Computed values

monoclinic ordered MgSn0.25Ge2.75Se6 [P2]; r2SCAN+rVV10; calculated E_gap: 1.12 eV
NiPd3AlGe3 [Pm]; DFT (r2SCAN); volumetric mass density: 8.49 g/cm^3; energy relative to competing phases: 51 meV per atom; atomization energy per atom: 4.48 eV/atom; DOS at E_F: 0.24 per eV per atom
BiAlO3 [R-3]; r2SCAN+rVV10; calculated direct band gap: 3.66 eV
delafossite GaCuO2; r2SCAN+rVV10; formation enthalpy: -1.55 eV/atom
cubic MoNa2O4; r2SCAN+U; formation enthalpy: -2.16 eV/atom [experimental value: formation enthalpy -368 kcal/mol (298 K)]
cubic TcGe (2 1 0) [P2_13]; DFT (r2SCAN); electron work function: 4.53 eV
monoclinic Cr3Se5 [P2/m]; DFT (r2SCAN); maximum on-site magnetic moment: 3.22 Bohr magnetons; magnetization: 0.00 T; magnitude of the spin polarization at the Fermi level: 0.00 %; energy change from FM to the most stable non-FM ordering: -14 meV per magnetic atom
orthorhombic TiSmO2N [Pmn2_1]; hybrid DFT (HSE06) (remark: 4f levels left out); calculated E_gap: 2.82 eV
tetragonal ZnCuGeO4 [P4_122]; r2SCANh; formation enthalpy: -1.50 eV/atom
tetragonal BiMn5 [P4/nmm]; DFT (r2SCAN); bulk modulus B_0: 30 GPa
triclinic HfAl2BaO6 (0 0 1) [P-1]; the study of adsorption in HSE06 (starting from r2SCAN's structures); HSE06 ΔE_ads(F): 2.40 eV
tetragonal PbPt2Sm5 [I4/mcm]; DFT (r2SCAN) (remark: 4f moments left out); net magnetic moment μ: 0.07 μ_B/atom